Compound; Space group; Method; Remark; Result
MnSbO4; Pnc2; hybrid DFT (HSE06); -; max abs(m) in Mn atomic spheres 3.45 Bohr magnetons
silver copper fluoride (AgCuF6); No. 148; DFT (r2SCAN); -; "G-modulus 29.5 GPa; Young's modulus E 67.7 GPa; Poisson's ratio ν 0.15; ρ 4.75 g/cm^3; bulk modulus of elasticity 27.3 GPa; universal elastic anisotropy index 4.1"
Ti-V-W compound TiV4W2; No. 1; DFT (r2SCAN); -; magnetic moment 0.00 Bohr magnetons per atom
Ca(PF6)2; No. 115; r2SCAN+rVV10; -; energy separation ΔE to the next valence band 0.00 eV
ytterbium silicide (YbSi2); No. 141; DFT (r2SCAN); -; "average Bader volume per Yb atom 15.8 Å3; average Bader volume per Si atom 20.3 Å3"
TbPuPBr2; P3m1; r2SCAN+rVV10; -; "imaginary dielectric function ε2 (interband only) at 0.5 eV 4.7; imaginary dielectric function ε2 (interband only) at 0.75 eV 10; imaginary dielectric function ε2 (interband only) at 1 eV 18; imaginary dielectric function ε2 (interband only) at 1.25 eV 6.2; imaginary dielectric function ε2 (interband only) at 1.5 eV 4.8; imaginary dielectric function ε2 (interband only) at 2 eV 2.2"
C15H12N2O4; No. 2; r2SCAN+rVV10; -; "C 2p orbital occupancy per atom 2.7; occupied C 2p band center relative to the valence band maximum -4.93 eV; H 1s orbital occupancy per atom 0.7; occupied H 1s band center relative to the valence band maximum -5.97 eV; O 2p orbital occupancy per atom 4.4; occupied O 2p band center relative to the valence band maximum -3.97 eV"
Ti-Tc-Zn compound Ti3TcZn2; No. 123; DFT (r2SCAN); -; "imaginary dielectric function ε2 (interband only) at 3 eV 20; imaginary dielectric function ε2 (interband only) at 5 eV 8.1"
FrAtCl2; R-3m; r2SCAN+rVV10; -; "E_above_hull 0.0 meV per atom; ρ 5.72 g/cm^3; formation energy with SOC -1.408 eV/atom"
Ta-Ru-Pd compound Ta2RuPd6; No. 12; DFT (r2SCAN); -; "imaginary dielectric function ε2 (interband only) at 0.5 eV 81; imaginary dielectric function ε2 (interband only) at 0.75 eV 56; imaginary dielectric function ε2 (interband only) at 1 eV 40; imaginary dielectric function ε2 (interband only) at 1.25 eV 41; imaginary dielectric function ε2 (interband only) at 1.5 eV 35; imaginary dielectric function ε2 (interband only) at 2 eV 26"
K4VP2S9; No. 33; r2SCAN+rVV10; -; "m*_DOS (electrons) 7.5 mₑ; effective density of states for electrons at T = 300 K 5.1e+20 cm^-3; spacing of the two lowest conduction bands in the spin channel of the CBM 0.00 eV; absolute energy difference between the majority- and minority-spin conduction band edges 0.40 eV; mh* 1.0 mₑ; valence-band density-of-states effective mass 1.5 mₑ"
Ca-La-Au compound CaLa3Au2; No. 26; DFT (r2SCAN); metallic, and in good metals electrons carry most of the heat; "bulk-to-shear modulus ratio 3.00; speed of longitudinal sound waves 2.83 km/s; shear wave velocity 1.36 km/s; vm 1.53 km/s; characteristic Debye temperature Θ 146 K; minimum lattice contribution to the thermal conductivity 0.32 W/(m K)"